Within derived from the RPA on formation and cohesion (on PBEsol's orbitals), L10 TiGa (space group P4/mmm) is found to have a formation energy of a compound per Ga atom by the RPA of -1.03 eV.